First-principles data

pristine monoclinic HfO₂(1̄11) slab after swapping 10.7 O atoms per nm² for 2 F atoms each, reaction O(surface) + 2 HF(g) → 2 F(surface) + H2O(g), 1.31 nm² cell; RPBE//r2SCAN+rVV10 (remark: not checked against measurements; a rebuilt layer, which a real surface needn't reach); mean ΔE_rxn from zero up to this coverage -1.20 eV; average reaction energy from 6.9 per nm² to this coverage -0.94 eV
an isolated pair of neutral Xe and W atoms, lowest electronic state found, head-on collision, by centre-of-mass energy; scalar-relativistic r2SCAN (remark: not checked against measurements; lacks spin-orbit coupling, which matters here); closest-approach distance at 1 eV 2.489 Å; closest-approach distance at 3 eV 2.222 Å; closest-approach distance at 10 eV 1.890 Å; closest-approach distance at 30 eV 1.604 Å; closest-approach distance at 100 eV 1.290 Å
the gas-phase reaction SiH3(NEt2) + HF → SiH3F + HNEt2; ωB97M-V//PBE0-D3(BJ) (remark: not checked against measurements); ΔrH(298 K) -83.2 kJ/mol; Gibbs free energy change of the reaction at 298 K and 1 bar -86 kJ/mol; Gibbs free energy change of the reaction at 500 K and 1 bar -89 kJ/mol; Gibbs free energy change of the reaction at 700 K and 1 bar -91 kJ/mol
amorphous organosilica (SiCOH) with a quarter of its siloxane linkages replaced by Si-CH₂-Si (represented by Si₃₂C₁₆O₄₈H₃₂), one N2 molecule, at one cell's bottleneck, in a ring of 7 Si, 1 C and 6 O atoms, centred 1.53 Å from the nearest atom of the undisturbed glass, closest contact N to H 2.38 Å, at the transition state; r2SCAN+rVV10 (remark: the glass is a bond-switching model; the top is approximate, as no saddle converged); guest harm. vib. freq. (highest, glass fixed) 2490 cm-1; ω_harm of the guest (2nd highest mode, fixed host) 270 cm-1; 3rd highest harmonic vibrational wavenumber of the guest in the rigid glass 240 cm-1; guest harm. vib. freq. (4th highest, glass fixed) 190 cm-1; guest harm. vib. freq. (5th highest, glass fixed) 160 cm-1
tetragonal (P42/nmc) HfO2 with Al on 12.5% of the cation sites and compensating vacancies on 3.12% of the O sites, with the dopants filling adjacent cation planes in turn, normal to the polar phase's b axis, stress-free, Hf28Al4O62 cell; HSE06 (remark: not checked against measurements; the tetragonal cell is distorted, and is tetragonal only on average); pseudocubic lattice parameter, shortest axis 5.019 Å; intermediate pseudo-cubic cell parameter 5.063 Å; largest pseudocubic lattice parameter 5.112 Å
CoMo₂B₂ [No. 71]; LAK (remark: not checked against measurements); combined area of the spin-up and spin-down Fermi surfaces 29.8 Å⁻²; Fermi velocity averaged over the Fermi surface 3.88 ×10⁵ m/s; g(EF), electronic density of states per atom at the Fermi level 0.546 states/(eV atom)
wurtzite-structure AlN containing 25 at.% beryllium and 25 at.% tin relative to total cations, stress-free, one quasi-random Al24Be12Sn12N48 cell; r2SCAN+rVV10 (remark: this method missed its lab check); ordinary component of the high-frequency dielectric tensor, E ⊥ c 5.12; εzz^∞ (z ∥ c) 5.32
bond scission in Mo(NH₂)(HF)F* to give Mo(NH₂)F* and HF* on a β-Mo₂N(001) slab terminated by Mo and N atoms; rev-vdW-DF2; d(Mo–F) at the transition state for the bond being cleaved 3.29 Å; abs(ν_imag) at the TS, rigid slab 38 cm-1; total net Bader charge of the adsorbed species in the TS geometry -0.60 e; ZPVE correction to the forward barrier height -0.01 eV
substitutional Na on the Ta site in amorphous Cu₅₀Ta₅₀, mean over sites; RPBE on r2SCAN geometries (remark: not checked against measurements; a learned potential made the glass; some hops differ from the host atom's; only 1 site gave a value; sites were chosen for an easy hop of the host's atom); vacancy binding energy, Eb, with a neighbouring Ta vacancy (positive if attractive) 1.31 eV
HF adsorption on AlN(0001) covered by NH₂ on 0.75 and NH₃ on 0.25 of the top Al atoms, coverage 1.00 per nm², reacted: split into F (on Al) and H (on N), 1 F-H bond opened; RPBE-D3//r2SCAN+rVV10 (remark: not checked against measurements; the slab has an unscreened polarization field; other products may be lower); adsorption energy with surface reaction, referenced to the gas-phase molecule (exothermic negative) -1.54 eV
Ti2CN [I41/amd], interstitial Cu, an ordered alloy; optB86b-vdW on r2SCAN geometries (remark: not checked against measurements); impurity formation energy of Cu with μ_Cu = E_bulk(Cu) 6.63 eV
the gas-phase ligand exchange WOCl4 + Al(CH3)3 → WO(CH3)Cl3 + Al(CH3)2Cl; CCSD(T)//ωB97X-D3(BJ) (remark: not checked against measurements); reaction enthalpy ΔHr (298 K) -75.2 kJ/mol